Within PBE, orthorhombic TaW2O8 [Cmmm, #65] is found to have a D(E) averaged from about 0.4 eV below to about 0.4 eV above EF of 0.143 states/eV per atom.

monoclinic FeSbS4 [Cm, #8] ([010], [001] shear strain component = +4.5%) was studied in LDA, where its D(E) averaged from about 0.4 eV below to about 0.4 eV above EF equals 0.779 states/eV per atom and its highest spin moment of any atom equals 1.632 μB.

sigma-Ta2Al (at 2.5 GPa) was studied in PBEsol, where its D(E) averaged from about 0.4 eV below to about 0.4 eV above EF equals 0.616 states/eV per atom.

Within r2SCAN, MnFe2Pd4Ni5 [Pmm2] (+2.4% biaxial strain in the (100) plane, other dimensions held) is found to have a D(E) averaged from about 0.4 eV below to about 0.4 eV above EF of 0.578 states/eV per atom, a spin polarization near the Fermi level of -50.77 % and a highest spin moment of any atom of 4.016 μB.

Within r2SCAN, Na9Ga4 [Cmcm] (at 1 GPa) (remark: doubtful) is found to have a D(E) averaged from about 0.4 eV below to about 0.4 eV above EF of 0.365 states/eV per atom.

Within PBE, rhombohedral GaO (gallium monoxide) [R3m, #160] is found to have a D(E) averaged from about 0.4 eV below to about 0.4 eV above EF of 0.341 states/eV per atom.

Within PBE, orthorhombic MnCo2NiAl4 [Pmmm, #47] (P4/mmm-ordered) is found to have a D(E) averaged from about 0.4 eV below to about 0.4 eV above EF of 0.543 states/eV per atom, a spin polarization near the Fermi level of -26.38 % and a highest spin moment of any atom of 1.415 μB.

Ta2Nb2CrWN6 [P-6] was studied in PBE (remark: doubtful), where its D(E) averaged from about 0.4 eV below to about 0.4 eV above EF equals 0.510 states/eV per atom.

Within LDA, simple cubic germanium [Pm-3m, #221] is found to have a D(E) averaged from about 0.4 eV below to about 0.4 eV above EF of 0.455 states/eV per atom and a Γ-point frequency of the computational cell's topmost phonon branch of 150.0 cm-1.

Within PBEsol, tetragonal Eu3In2O5F2 [I4/mmm, #139] (in the Ba3In2O5F2 lattice) (remark: doubtful) is found to have a D(E) averaged from about 0.4 eV below to about 0.4 eV above EF of 0.511 states/eV per atom and a spin polarization near the Fermi level of 87.24 %.

Within RPBE, trigonal HfW3Mo2N6 [P-3m1, #164] (at 16 GPa) is found to have a D(E) averaged from about 0.4 eV below to about 0.4 eV above EF of 0.390 states/eV per atom.

Within WC, trigonal MoSi2C3 [P3m1, #156] (+1.5% biaxial strain parallel to (0001)) is found to have a D(E) averaged from about 0.4 eV below to about 0.4 eV above EF of 0.349 states/eV per atom, a strain energy per atom of 7.288 meV per atom and a mean in-plane stress σ∥ (positive = tensile) of 6.774 GPa.

Within rev-vdW-DF2, tetragonal CuGe2Zn3O6 [P4mm, #99] (remark: doubtful) is found to have a D(E) averaged from about 0.4 eV below to about 0.4 eV above EF of 0.155 states/eV per atom.

Within LDA, cubic scandium dodecaboride (-1.5% biaxial strain parallel to (110)) is found to have a D(E) averaged from about 0.4 eV below to about 0.4 eV above EF of 0.078 states/eV per atom.

PbPdO2 [Imma] was studied in r2SCAN, where its D(E) averaged from about 0.4 eV below to about 0.4 eV above EF equals 0.055 states/eV per atom.

Within rSCAN, TiW2NbO8 [Pmmm] is found to have a D(E) averaged from about 0.4 eV below to about 0.4 eV above EF of 0.477 states/eV per atom.